Within MACE-MPA-0 (machine-learned potential), Pd7Ni [Fm-3m] is found to have a polycrystalline longitudinal sound velocity of 4.468 km s⁻¹, a transverse elastic wave velocity in the polycrystal of 2.205 km s⁻¹ and a Debye temperature ΘD from the average sound velocity of 299.1 K.

Within WC, LaCu4In [F-43m, cubic] is found to have a polycrystalline longitudinal sound velocity of 4.300 km s⁻¹, a transverse elastic wave velocity in the polycrystal of 2.167 km s⁻¹ and a Debye temperature ΘD from the average sound velocity of 285.0 K.